1. rhombohedral Ba2SrWO6 (barium strontium tungsten oxide) in No. 148, Eu-on-Sr substitution, in the growth limit that most favours this defect: r2SCAN with HSE06 band edges (remark: Its formation energy is below zero at every Fermi level, so either the crystal takes up this defect in bulk, or a competing phase that would limit it isn't listed) formation energy (E_F = E_g/2) -1.16 eV
2. m-hafnia, La-on-Hf substitution paired with a Mg-on-Hf substitution: DFT-r2SCAN pairing energy (positive means attraction) for (La_{Hf}–Mg_{Hf})³⁻ from La_{Hf}⁻ + Mg_{Hf}²⁻ -0.12 eV
3. tetragonal Ba7SrTi8O24 (barium strontium titanium oxide) in No. 107, (100) facet, terminated by Ba7SrO8 over Ti8O16, from the bulk band edges: DFT-HSE06 CBM depth below vacuum 0.38 eV
4. KTbS2 in R-3m: r2SCAN+rVV10 with HSE06 band edges Fermi-level limit for hole doping measured upward from the top of the valence band 0.26 eV, n-type doping limit below the CBM -0.66 eV
5. cubic Y3InN (yttrium indium nitride) in No. 221, (111) facet, terminated by N over Y3In: DFT-r2SCAN vacuum work function 4.18 eV
6. rhombohedral Sr3MgPtO6 (strontium magnesium platinum oxide) in No. 167, Sr vacancy defect: r2SCAN with HSE06 band edges (remark: further charges may be stable) emission linewidth at room temperature for electron capture by the -1 charge state 0.55 eV
7. rhombohedral intermetallic LaMg3Bi3 in No. 148, interstitial Bi: r2SCAN+rVV10 with HSE06 band edges (remark: further charges may be stable) ZPL energy for electron capture by the +3 charge state 0.57 eV, reorganization energy for electron capture by the q = +3 defect 0.10 eV, PL peak position for radiative electron capture by the +3 charge state 0.48 eV, emission linewidth at room temperature for electron capture by the +3 charge state 0.17 eV
8. monoclinic Ti3V2O9 (titanium vanadium oxide) in No. 15, (20-1) facet, terminated by O over TiO, O and V2O, from the bulk band edges: DFT-HSE06 VBM depth below vacuum 6.78 eV
9. CeHf7O16 in P1: DFT-r2SCAN average volume per atom 11.5 Å^3/atom
10. tetragonal Sc2FeRh5B2 (scandium iron rhodium boride) in No. 127, (210) facet, terminated by Sc over 2 Rh (out of FeRh3) and Sc and, on the other side, terminated by Sc over FeRh (out of FeRh3) and Sc: DFT-r2SCAN surface energy averaged over both terminations 2.41 J/m², mean direction-averaged surface stress (tensile positive) 2.1 N/m
11. monoclinic Li6NaO8RbSi2 (100) surface in No. 12, terminated by Rb over 2 O, from the bulk band edges: DFT-HSE06 CBM depth below vacuum -1.86 eV
12. YBiSe3 in P21/m, Y vacancy: DFT-HSE06 (remark: further charges may be stable) (+/-) transition level above the valence band 0.62 eV, (+/-) transition level below the conduction band 1.30 eV, (-/3-) transition level above the valence band 0.73 eV, (-/3-) transition level below the conduction band 1.19 eV